Computed values

crystal & case & theory & WF [eV] \\
\hline
Al$_3$Cr & (0001) film, about 9 Å thick, with In for the outermost Al & GGA-PBEsol & 4.0 \\